{"compound": "gaseous Rh(dmae)⁻", "system": "quartet, anion of: (2-dimethylaminoethoxo)rhodium", "method": "ωB97X-D3(BJ)", "remark": "a ground state's spin is unsure", "Rh-O internuclear distance [angstrom]": 2.098, "Rh-N internuclear distance [angstrom]": 2.360, "N-Rh-O bond angle [degrees]": 80}
{"compound": "product complex of the gas-phase protolysis Rh(acac)3 + HCl → Rh(acac)2Cl + Hacac", "system": "singlet; Hacac: acetylacetone (enol), acac: acetylacetonate", "method": "ωB97X-D3(BJ)", "scissile Rh–O bond distance [angstrom]": 2.06, "Mayer bond order of the Rh–O bond broken in the reaction": 0.29, "scissile H–Cl bond distance [angstrom]": 4.17, "Mayer bond order of the H–Cl bond broken in the reaction": 0.00, "Rh-Cl bond distance (bond that forms during the reaction) [angstrom]": 2.31, "MBO(Rh–Cl) for the bond formed during the reaction": 0.89}
{"compound": "the gas-phase protolysis RhCl(PF3)2 + CH3OH → Rh(CH3O)(PF3)2 + HCl", "method": "ωB97X-D3(BJ)", "length of the newly formed Rh–O bond in the first product [angstrom]": 1.98, "Rh-O Mayer BO (bond formed, product 1)": 0.64, "q_Hirshfeld(Rh) in product 1 [e]": 0.11, "d(H–Cl) of the new bond in the second product [angstrom]": 1.28, "Mayer bond index for the H-Cl bond formed in the second product": 0.99}
{"compound": "gaseous Rh(OMe)⁺", "system": "doublet, rearranged, cation of: methoxorhodium", "method": "ωB97X-D3(BJ)", "Rh-O internuclear distance [angstrom]": 2.019}